Cu2O (Pn-3m), interstitial H, net spin 1 μB at charge 0 and 0 μB at charge -1, in a metastable form at charge 0 by r2SCAN (remark: such values missed their lab check) -> lattice relaxation energy in charge state 0, starting from the relaxed structure of charge state -1 0.11 eV, lattice relaxation energy in charge state -1, starting from the relaxed structure of charge state 0 0.11 eV
Mo1 Si2 (I4/mmm), P at an interstitial site, preferred site, P chemical potential from P2(g) by r2SCAN+rVV10 on rescaled r2SCAN geometries (remark: not checked against measurements) -> energy of solution ΔE<sub>sol</sub> (ZPE not included) 4.59 eV, E<sub>sol</sub> incl. r2SCAN ZPE 4.64 eV